Within WC, boron monophosphide (BP) in P-6m2 is found to have an electronic density of states near the Fermi level (within about 0.2 eV) of 0.309 states/eV per atom, a mean Fermi speed of 14.22 10⁵ m/s and an energy relative to zinc blende of 1206 meV/atom.
Within DFT-r2SCAN, PdY3Mg3Si2 in P-62m is found to have an electronic density of states near the Fermi level (within about 0.2 eV) of 0.332 states/eV per atom.
Within AM05, Pb4SiGe3 in P3m1 (-2.25% biaxial strain in the (10-10) plane, other dimensions held) is found to have an electronic density of states near the Fermi level (within about 0.2 eV) of 0.141 states/eV per atom, a strain-induced change in total energy of 10.46 meV/atom and a ⟨σ∥⟩ (tension positive) of -2.484 GPa.
iron thiochromite (FeCr2S4) in C2/m ((001)-plane biaxial strain: -1.6%) was studied in DFT-HSE06, where its electronic density of states near the Fermi level (within about 0.2 eV) equals 0.189 states/eV per atom, its strain-induced change in total energy equals 5.005 meV/atom and its ⟨σ∥⟩ (tension positive) equals -3.988 GPa.